compound; system; functional; remark; initial-state ΔBE(O 1s) vs. the O mean in the defect-free film [eV]; change in the atom's initial-state O 1s binding energy on introducing the defect [eV]
amorphous In-Ga-Zn oxide (In:Ga:Zn = 2:3:1); "O atom (bonded to 2 Ga and 1 Zn; to 1 In, 1 Ga and 1 Zn without the defect; 3.40 Å from the defect) at an O vacancy holding one H (charge -1; as H on metal; the missing O was bonded to 1 In, 2 Ga and 1 Zn; nearest metals Zn at 1.5 Å, Ga at 1.8 Å, Ga at 2.1 Å, Zn at 2.6 Å and In at 3.6 Å)"; r²SCAN; "not checked against measurements; a learned potential made the glass; metals trap two of the electrons, and in HSE06 such forms are almost never as stable as charge +1; without the cell's charged background, about 0.2 eV higher per unit of positive charge; with the core hole its sign may differ"; -0.56; -0.09
amorphous InGaZnO4; "O atom (bonded to 3 Ga; 3.63 Å from the defect) at an O vacancy (charge 0; the missing O was bonded to 1 In and 2 Ga; nearest metals Ga at 1.6 Å, Ga at 1.8 Å, In at 2.3 Å, Zn at 2.9 Å and Zn at 3.0 Å)"; r²SCAN; "not checked against measurements; a learned potential made the glass; with the core hole its sign may differ"; 0.03; -0.05
amorphous multicomponent oxide with In, Ga and Zn cations in a mole ratio of 2:1:3; "O atom (bonded to 2 In and 2 Zn; to 1 In and 2 Zn without the defect; 3.88 Å from the defect) at interstitial H (charge -1; as a hydroxyl; nearest metals Zn at 2.5 Å, Zn at 2.6 Å, In at 2.7 Å, In at 2.9 Å and Zn at 2.9 Å)"; r²SCAN; "not checked against measurements; a learned potential made the glass; it may ionize in a larger cell; metals trap two of the electrons, and in HSE06 such forms are almost never as stable as charge +1; without the cell's charged background, about 0.2 eV higher per unit of positive charge; with the core hole its sign may differ"; -0.07; -0.18
amorphous In-Ga-Zn oxide (In:Ga:Zn = 1:1:2); "O atom (bonded to 2 In, 1 Ga and 1 Zn; 3.72 Å from the defect) at an O vacancy (charge 0; the missing O was bonded to 1 In, 1 Ga and 2 Zn; nearest metals Zn at 1.8 Å, Ga at 2.1 Å, In at 2.5 Å, Zn at 2.6 Å and Zn at 2.9 Å)"; r²SCAN; "not checked against measurements; a learned potential made the glass; with the core hole its sign may differ"; 0.21; 0.01
amorphous multicomponent oxide with In, Ga and Zn cations in a mole ratio of 2:1:2; "O atom (neighbours Zn at 1.93 Å (which has 4 O), Zn at 1.98 Å (4 O), Zn at 2.00 Å (4 O), In at 2.11 Å (5 O); 2.29 Å from the defect) at an O vacancy (charge +2; the missing O was bonded to 1 Ga and 3 Zn; nearest metals Ga at 1.8 Å, Zn at 2.0 Å, Zn at 2.2 Å, Zn at 2.7 Å and In at 3.6 Å)"; r²SCAN; "not checked against measurements; a learned potential made the glass; without the cell's charged background, about 0.2 eV higher per unit of positive charge; with the core hole its sign may differ"; 0.38; 0.70
a-InGaO (In:Ga = 1:1); "O atom (bonded to 4 In; 3.76 Å from the defect) at an O vacancy (charge +2; the missing O was bonded to 2 In and 1 Ga; nearest metals Ga at 2.5 Å, In at 2.5 Å, In at 2.6 Å, Ga at 2.7 Å and In at 3.4 Å)"; r²SCAN; "not checked against measurements; a learned potential made the glass; without the cell's charged background, about 0.2 eV higher per unit of positive charge; with the core hole its sign may differ"; 0.03; -0.14
amorphous In-Ga-Zn oxide (In:Ga:Zn = 3:1:2); "O atom (bonded to 2 In and 2 Zn; 3.67 Å from the defect) at an O vacancy (charge 0; the missing O was bonded to 2 In and 2 Zn; nearest metals Zn at 1.7 Å, In at 2.0 Å, Zn at 2.3 Å, In at 2.5 Å and In at 3.2 Å)"; r²SCAN; "not checked against measurements; a learned potential made the glass; it may ionize in a larger cell; with the core hole its sign may differ"; 0.42; -0.10
amorphous multicomponent oxide with In, Ga and Zn cations in a mole ratio of 1:3:2; "O atom (bonded to 3 Ga; 2.64 Å from the defect) at interstitial H (charge +1; as a hydroxyl; nearest metals Ga at 2.3 Å, Zn at 2.4 Å, Zn at 2.7 Å, Zn at 2.7 Å and Ga at 3.2 Å)"; r²SCAN; "not checked against measurements; a learned potential made the glass; without the cell's charged background, about 0.2 eV higher per unit of positive charge; with the core hole its sign may differ"; 0.59; 0.23
amorphous multicomponent oxide with In, Ga and Zn cations in a mole ratio of 2:2:1; "O atom (bonded to 2 In and 1 Ga; 3.90 Å from the defect) at interstitial H (charge -1; as H on metal; nearest metals In at 1.8 Å, Ga at 1.9 Å, Zn at 3.3 Å, In at 3.4 Å and In at 3.4 Å)"; r²SCAN; "not checked against measurements; a learned potential made the glass; usually not the lowest form at this charge; includes a lasting rearrangement of the glass; without the cell's charged background, about 0.2 eV higher per unit of positive charge; with the core hole its sign may differ"; -0.02; 0.07
amorphous Ga-Zn oxide (Ga:Zn = 1:2); "O atom (neighbours Zn at 1.90 Å (which has 4 O), Zn at 1.91 Å (3 O), Zn at 1.93 Å (4 O); 2.94 Å from the defect) at an O vacancy holding two H (charge 0; as two H on metals; the missing O was bonded to 1 Ga and 3 Zn; nearest metals Zn at 1.6 Å, Ga at 1.9 Å, Zn at 1.9 Å, Zn at 3.0 Å and Zn at 3.2 Å)"; r²SCAN; "not checked against measurements; a learned potential made the glass; with the core hole its sign may differ"; -0.91; -0.56
amorphous multicomponent oxide with In, Ga and Zn cations in a mole ratio of 1:1:4; "O atom (bonded to 2 Ga and 2 Zn; to 2 Ga and 1 Zn without the defect; 3.94 Å from the defect) at interstitial H (charge -1; as H on metal; nearest metals Zn at 1.6 Å, Zn at 1.9 Å, Zn at 2.6 Å, Zn at 2.8 Å and Zn at 2.9 Å)"; r²SCAN; "not checked against measurements; a learned potential made the glass; usually not the lowest form at this charge; includes a lasting rearrangement of the glass; without the cell's charged background, about 0.2 eV higher per unit of positive charge; with the core hole its sign may differ"; 0.04; -0.02
amorphous multicomponent oxide with In, Ga and Zn cations in a mole ratio of 4:1:1; "O atom (bonded to 2 In and 1 Zn; to 3 In and 1 Zn without the defect; 1.61 Å from the defect) at an O vacancy holding two H (charge +2; as one H on metal and a hydroxyl; the missing O was bonded to 2 In, 1 Ga and 1 Zn; nearest metals In at 1.6 Å, Ga at 2.4 Å, In at 2.5 Å, Zn at 2.8 Å and In at 3.7 Å)"; r²SCAN; "not checked against measurements; a learned potential made the glass; without the cell's charged background, about 0.2 eV higher per unit of positive charge; with the core hole its sign may differ"; 0.02; -0.33